GeSiCSn in R3m, rhombohedral was studied in MACE-MPA-0 (machine-learned potential), where its enthalpy of formation equals 0.4 eV atom⁻¹.